Calculated properties

| compound | system | method | remark | largest displacement of an atom of the sheet [Å] | net spin moment [μB] |
|---|---|---|---|---|---|
| one NH3 molecule on free-standing graphene with a six-atom hole (one ring) whose 6 rim atoms are replaced by N | dissociated and chemisorbed | r2SCAN+rVV10 | one such state, which may not be the lowest | 0.21 | 0.00 |